Within DFT-r2SCAN, MoCr2YO6 (R3, no. 146) is found to have a mean atomic spin moment of molybdenum including its induced spin density of 2.73 μ_B.

Within DFT-r2SCAN, FeMgP (Pnma, no. 62) is found to have a mean atomic spin moment of iron including its induced spin density of 2.56 μ_B.

Mn3Mo4 (P6/mmm, no. 191) was studied in DFT-r2SCAN, where its mean atomic spin moment of manganese including its induced spin density equals 2.3 μ_B.

Within r²SCAN+U, WO(PO4) (C2/c) is found to have a mean atomic spin moment of tungsten including its induced spin density of 1 μ_B.

VRb2Cl4 (I4/mmm, no. 139) was studied in r²SCAN+U+rVV10, where its mean atomic spin moment of vanadium including its induced spin density equals 3 μ_B.

Within r²SCAN+U, EuLi2SiSe4 (I-42m, no. 121) is found to have a mean atomic spin moment of europium including its induced spin density of 6.99 μ_B.

Within DFT-r2SCAN, CaYZnIn (P4mm) is found to have a mean atomic spin moment of yttrium including its induced spin density of 0.20 μ_B.

Within r²SCAN+U, CoTlCs2F6 (Immm, no. 71) is found to have a mean atomic spin moment of cobalt including its induced spin density of 4 μ_B.